Calculated properties

| crystal | space group | theory | remark | result |
|---|---|---|---|---|
| Fe2Mo3O8 | P63mc | optB88-vdW | - | E_f -1.88 eV/atom |
| Eu₂ZnGe₂OS₆ | P-42₁m, No. 113 | RPBE | in its own antiferromagnetic order | net spin moment 0.00 Bohr magnetons per atom |